Simulation summary

Q: What does r2SCAN+rVV10 shifted to the HSE06 gap give for Tl2Ca2USe6 (thallium calcium uranium selenide) (space group C2/m)?
A: The calculated absorption threshold measured from the band-gap energy is 0.49 eV, the photon energy at which the direct absorption coefficient reaches 10 μm⁻¹ is 2.67 eV, the direct absorption coefficient at 589 nm is 0.22 per μm and the limiting efficiency of a 0.5-micrometre-thick solar cell based on the direct absorption spectrum is 13.5 %.

Q: What does DFT (r2SCAN) give for tetragonal W-Mn-Pd compound WMn<sub>2</sub>Pd<sub>9</sub> (space group P4/mmm, no. 123)?
A: The W 5d orbital occupancy per atom is 4.7, the W 5d-band center vs. E<sub>F</sub> (occupied states) is -3.58 eV, the Mn 3d orbital occupancy per atom is 5.4, the Mn 3d-band center vs. E<sub>F</sub> (occupied states) is -2.96 eV, the Pd 4d orbital occupancy per atom is 9.3 and the Pd 4d-band center vs. E<sub>F</sub> (occupied states) is -2.99 eV.

Task: estimate the r2SCAN+rVV10 result for Cs3Pb2US6 (space group C2/m).
Answer: U–S nearest-neighbor distance 2.64 Å, Pb–S nearest-neighbor distance 2.97 Å and Cs–S nearest-neighbor distance 3.41 Å

Task: estimate the hybrid DFT (HSE06) result for triclinic C<sub>12</sub>H<sub>13</sub>N<sub>3</sub>S (space group P-1, no. 2).
Answer: calculated minimum direct band gap 3.66 eV and bandgap calculated with spin–orbit coupling (SOC) 3.65 eV